Computed values

Q: What does r²SCAN give for Ba4AsSBr2 [P2/m, #10]?
A: The ρ(300 K) for 8 nm × 8 nm wire (r2SCAN, SOC-corrected where applicable) is 80.5 μΩ-cm, the τ_Drude (300 K, r2SCAN, SOC-corrected where applicable) is 16.9 fs, the phonon contribution to the resistivity at 77 K from Ziman's formula with the r2SCAN functional and any spin-orbit coupling (SOC) correction is 7.61 μΩ-cm, the plasma energy ħω_p (r2SCAN) is 2.77 eV, the temperature coefficient of the phonon-limited resistivity at 300 K (r2SCAN, with any spin-orbit correction) is 0.346 % per K and the resistivity along the most resistive direction divided by that along the least resistive (r²SCAN, any spin-orbit correction included) is 1.04.

Task: estimate the r²SCAN result for Sc5Al2O2 [Imma, #74].
Answer: ρ(300 K) for 8 nm × 8 nm wire (r2SCAN, SOC-corrected where applicable) 95.9 μΩ-cm, τ_Drude (300 K, r2SCAN, SOC-corrected where applicable) 13.3 fs, phonon contribution to the resistivity at 77 K from Ziman's formula with the r2SCAN functional and any spin-orbit coupling (SOC) correction 16.05 μΩ-cm, ħω_p (r2SCAN, incl. any SOC correction) 1.79 eV, temperature coefficient of the phonon-limited resistivity at 300 K 0.382 % per K and resistivity along the most resistive direction divided by that along the least resistive (r²SCAN, any spin-orbit correction included) 3.65

Task: estimate the r²SCAN result for LaPd5 [P6/mmm, #191] (spin-orbit: if heavy).
Answer: ρ(300 K) for 8 nm × 8 nm wire (r2SCAN, SOC-corrected where applicable) 50.4 μΩ-cm

Q: What does r²SCAN give for β-divanadium nitride [P-31m, #162]?
A: The ρ(300 K) for 8 nm × 8 nm wire (r2SCAN, SOC-corrected where applicable) is 39.9 μΩ-cm, the Drude relaxation time at 300 K is 10.5 fs, the phonon contribution to the resistivity at 77 K from Ziman's formula with the r2SCAN functional and any spin-orbit coupling (SOC) correction is 3.31 μΩ-cm, the plasma energy ħω_p (r2SCAN) is 3.54 eV, the temperature coefficient of the phonon-limited resistivity at 300 K (r2SCAN, with any spin-orbit correction) is 0.409 % per K and the resistivity along the most resistive direction divided by that along the least resistive (r²SCAN, any spin-orbit correction included) is 1.37.

Q: What does r²SCAN give for Sc4As3S [Cmmm, #65]?
A: The ρ(300 K) for 8 nm × 8 nm wire (r2SCAN, SOC-corrected where applicable) is 32.0 μΩ-cm, the τ_Drude (300 K, r2SCAN, SOC-corrected where applicable) is 19.3 fs, the phonon contribution to the resistivity at 77 K from Ziman's formula with the r2SCAN functional and any spin-orbit coupling (SOC) correction is 1.59 μΩ-cm, the ħω_p (r2SCAN, incl. any SOC correction) is 3.90 eV, the temperature coefficient of the phonon-limited resistivity at 300 K (r2SCAN, with any spin-orbit correction) is 0.391 % per K and the electrical resistivity anisotropy ratio (max/min) is 1.05.

Q: What does r²SCAN give for Sc3AlN2 [P63/mmc]?
A: The ρ(300 K) for 8 nm × 8 nm wire (r2SCAN, SOC-corrected where applicable) is 31.5 μΩ-cm, the τ_Drude (300 K, r2SCAN, SOC-corrected where applicable) is 10.5 fs, the phonon contribution to the resistivity at 77 K from Ziman's formula with the r2SCAN functional and any spin-orbit coupling (SOC) correction is 4.61 μΩ-cm, the ħω_p (r2SCAN, incl. any SOC correction) is 3.94 eV, the temperature coefficient of the phonon-limited resistivity at 300 K is 0.381 % per K and the resistivity along the most resistive direction divided by that along the least resistive (r²SCAN, any spin-orbit correction included) is 11.02.

Task: estimate the r²SCAN result for Ti2InN [P63/mmc, #194].
Answer: ρ(300 K) for 8 nm × 8 nm wire (r2SCAN, SOC-corrected where applicable) 54.5 μΩ-cm, Drude relaxation time at 300 K 12.62 fs, phonon contribution to the resistivity at 77 K from Ziman's formula with the r2SCAN functional and any spin-orbit coupling (SOC) correction 2.89 μΩ-cm, plasma energy ħω_p (r2SCAN) 3.40 eV, temperature coefficient of the phonon-limited resistivity at 300 K (r2SCAN, with any spin-orbit correction) 0.424 % per K and resistivity along the most resistive direction divided by that along the least resistive (r²SCAN, any spin-orbit correction included) 1.09

Q: What does r²SCAN give for Ti3NbAl2C2 [P3m1, #156]?
A: The ρ(300 K) for 8 nm × 8 nm wire (r2SCAN, SOC-corrected where applicable) is 29.5 μΩ-cm, the τ_Drude (300 K, r2SCAN, SOC-corrected where applicable) is 24.2 fs, the phonon contribution to the resistivity at 77 K from Ziman's formula with the r2SCAN functional and any spin-orbit coupling (SOC) correction is 1.39 μΩ-cm, the ħω_p (r2SCAN, incl. any SOC correction) is 3.16 eV, the temperature coefficient of the phonon-limited resistivity at 300 K is 0.437 % per K and the resistivity along the most resistive direction divided by that along the least resistive (r²SCAN, any spin-orbit correction included) is 3.38.

Q: What does r²SCAN give for VCoB3 [Cmcm, #63]?
A: The ρ(300 K) for 8 nm × 8 nm wire (r2SCAN, SOC-corrected where applicable) is 25.6 μΩ-cm, the τ_Drude (300 K, r2SCAN, SOC-corrected where applicable) is 23.9 fs, the phonon contribution to the resistivity at 77 K from Ziman's formula with the r2SCAN functional and any spin-orbit coupling (SOC) correction is 0.69 μΩ-cm, the ħω_p (r2SCAN, incl. any SOC correction) is 3.62 eV, the temperature coefficient of the phonon-limited resistivity at 300 K (r2SCAN, with any spin-orbit correction) is 0.486 % per K and the resistivity along the most resistive direction divided by that along the least resistive (r²SCAN, any spin-orbit correction included) is 2.06.

Q: What does r²SCAN give for Pd4As3Se5 [R3, #146]?
A: The ρ(300 K) for 8 nm × 8 nm wire (r2SCAN, SOC-corrected where applicable) is 58.1 μΩ-cm, the Drude relaxation time at 300 K is 12.37 fs, the phonon contribution to the resistivity at 77 K from Ziman's formula with the r2SCAN functional and any spin-orbit coupling (SOC) correction is 8.50 μΩ-cm, the plasma energy ħω_p (r2SCAN) is 2.80 eV, the temperature coefficient of the phonon-limited resistivity at 300 K (r2SCAN, with any spin-orbit correction) is 0.357 % per K and the resistivity along the most resistive direction divided by that along the least resistive (r²SCAN, any spin-orbit correction included) is 1.61.

Task: estimate the r²SCAN result for YZr3N4 [Pm-3m, #221].
Answer: ρ(300 K) for 8 nm × 8 nm wire (r2SCAN, SOC-corrected where applicable) 24.9 μΩ-cm, τ_Drude (300 K, r2SCAN, SOC-corrected where applicable) 5.3 fs, phonon contribution to the electrical resistivity at 77 K (Ziman formula) 1.59 μΩ-cm, ħω_p (r2SCAN, incl. any SOC correction) 7.42 eV, temperature coefficient of the phonon-limited resistivity at 300 K (r2SCAN, with any spin-orbit correction) 0.423 % per K and resistivity along the most resistive direction divided by that along the least resistive (r²SCAN, any spin-orbit correction included) 1.00

Q: What does r²SCAN give for Zr3ZnN [Cmcm, #63]?
A: The ρ(300 K) for 8 nm × 8 nm wire (r2SCAN, SOC-corrected where applicable) is 35.7 μΩ-cm, the τ_Drude (300 K, r2SCAN, SOC-corrected where applicable) is 7.9 fs, the phonon contribution to the resistivity at 77 K from Ziman's formula with the r2SCAN functional and any spin-orbit coupling (SOC) correction is 8.33 μΩ-cm, the ħω_p (r2SCAN, incl. any SOC correction) is 3.29 eV, the temperature coefficient of the phonon-limited resistivity at 300 K (r2SCAN, with any spin-orbit correction) is 0.374 % per K and the electrical resistivity anisotropy ratio (max/min) is 5.74.

Task: estimate the r²SCAN result for Er2PdGa3 [Cm, #8].
Answer: ρ(300 K) for 8 nm × 8 nm wire (r2SCAN, SOC-corrected where applicable) 49.5 μΩ-cm, τ_Drude (300 K, r2SCAN, SOC-corrected where applicable) 9.1 fs, phonon contribution to the resistivity at 77 K from Ziman's formula with the r2SCAN functional and any spin-orbit coupling (SOC) correction 8.20 μΩ-cm, ħω_p (r2SCAN, incl. any SOC correction) 3.58 eV, temperature coefficient of the phonon-limited resistivity at 300 K 0.349 % per K and resistivity along the most resistive direction divided by that along the least resistive (r²SCAN, any spin-orbit correction included) 1.71

Q: What does r²SCAN give for FeB-type TiSi [Pnma]?
A: The ρ(300 K) for 8 nm × 8 nm wire (r2SCAN, SOC-corrected where applicable) is 55.3 μΩ-cm, the τ_Drude (300 K, r2SCAN, SOC-corrected where applicable) is 38.9 fs, the phonon contribution to the resistivity at 77 K from Ziman's formula with the r2SCAN functional and any spin-orbit coupling (SOC) correction is 1.56 μΩ-cm, the ħω_p (r2SCAN, incl. any SOC correction) is 2.46 eV, the temperature coefficient of the phonon-limited resistivity at 300 K is 0.421 % per K and the resistivity along the most resistive direction divided by that along the least resistive (r²SCAN, any spin-orbit correction included) is 1.05.

Q: What does r²SCAN give for TiVGaN [P-3m1, #164]?
A: The ρ(300 K) for 8 nm × 8 nm wire (r2SCAN, SOC-corrected where applicable) is 30.7 μΩ-cm, the Drude relaxation time at 300 K is 15.1 fs, the phonon contribution to the resistivity at 77 K from Ziman's formula with the r2SCAN functional and any spin-orbit coupling (SOC) correction is 2.22 μΩ-cm, the plasma energy ħω_p (r2SCAN) is 3.49 eV, the temperature coefficient of the phonon-limited resistivity at 300 K (r2SCAN, with any spin-orbit correction) is 0.438 % per K and the resistivity along the most resistive direction divided by that along the least resistive (r²SCAN, any spin-orbit correction included) is 4.10.

Q: What does r²SCAN give for Pd2Si (palladium silicide) [P-62m, #189]?
A: The ρ(300 K) for 8 nm × 8 nm wire (r2SCAN, SOC-corrected where applicable) is 34.7 μΩ-cm, the τ_Drude (300 K, r2SCAN, SOC-corrected where applicable) is 11.0 fs, the phonon contribution to the resistivity at 77 K from Ziman's formula with the r2SCAN functional and any spin-orbit coupling (SOC) correction is 4.46 μΩ-cm, the ħω_p (r2SCAN, incl. any SOC correction) is 4.52 eV, the temperature coefficient of the phonon-limited resistivity at 300 K (r2SCAN, with any spin-orbit correction) is 0.352 % per K and the resistivity along the most resistive direction divided by that along the least resistive (r²SCAN, any spin-orbit correction included) is 1.37.